First-principles data

r2SCAN on HSE06 geometries predicts that a Co dopant on an Al site in wurtzite aluminum nitride (charge state +1, total spin 5/2, approximate point group C3v) has a spin population summed over all Al atoms of 0.17 electrons, a spin population summed over all Co atoms of 3.06 electrons and a spin population summed over all N atoms of 1.77 electrons.